Calculated properties

At the DFT (r2SCAN) level, Mn2NH (P4/mmm) shows an energy of formation of -0.4 eV/atom.

According to DFT (r2SCAN), scandium oxyiodide (ScOI) (Pmmn) has a volume of 24 Å³/atom.

According to hybrid DFT (HSE06), Rb2CdTiSe4 (Fddd) has a calculated band gap of 3.0 eV.

At the DFT (r2SCAN) level, Cs2KWO3F3 (R3m) shows a density of 5.18 g/cm³, an energy above competing phases of -38 meV/atom and a cohesive energy of 4.92 eV/atom.

According to DFT (r2SCAN), Na3CoC3O3 (P-62m) has an energy of formation of -0.7 eV/atom.

According to DFT (r2SCAN), BaNiSn3 (I4mm) has an energy of formation of -0.5 eV/atom.

According to Boltzmann equation in PET-MAD, on a structure that the potential relaxed and DFT didn't, MgZnPtO4 (Imma) (temperature: 300, grain: 20) has a mean lattice thermal conductivity at 300 K by the Boltzmann equation in a learned potential of 27.22 W/(m K), a lattice thermal conductivity in its best direction at 300 K by the Boltzmann equation in a learned potential of 36.66 W/(m K), a lattice thermal conductivity in its worst direction at 300 K by the Boltzmann equation in a learned potential of 20.47 W/(m K), a ratio of the best direction's lattice thermal conductivity to the worst's at 300 K by the Boltzmann equation in a learned potential of 1.79, a mean lattice thermal conductivity with one isotope of each element at 300 K by the Boltzmann equation in a learned potential of 27.85 W/(m K) and a mean width of the phonons, as a share of their frequency, at 300 K by the Boltzmann equation in a learned potential of 1.0 %.

At the DFT (r2SCAN) level, orthorhombic tungsten phosphide (no spin) shows a density of 12.27 g/cm³, a cohesive energy of 6.07 eV/atom and a states at Fermi level of 0.37 per eV per atom. When WP (MnP-type, Pnma) is measured, the density is 12.3 g/cm³.

According to DFT (r2SCAN), Th2ReTc2Al (Cmcm) has a volume of 20 Å³/atom.

According to DFT (r2SCAN), Na2Be(N3)N (P21/c) (remark: without LO-TO splitting) has a top optical phonon of 2165 cm-1.

According to DFT (r2SCAN), BAsO3 (P213) has an energy of formation of -1.9 eV/atom.

At the DFT (r2SCAN) level, La2GeI2 (P-3m1) shows an electronic permittivity of 10.47.

At the DFT (r2SCAN) level, Lu2CSb (P63/mmc) shows a net moment of 0.0 μB/atom.

According to DD-r2SCANH with spin-orbit coupling, ordered Ge0.25Si0.75O2 (C2) has a calculated band gap of 9.7 eV.

According to r2SCAN+rVV10, LaPSeS3 (P21/c) has a volume of 25 Å³/atom.

According to DFT (PBE), TiV3Mn4As4 (P-43m) has a net moment of 0.4 μB/atom.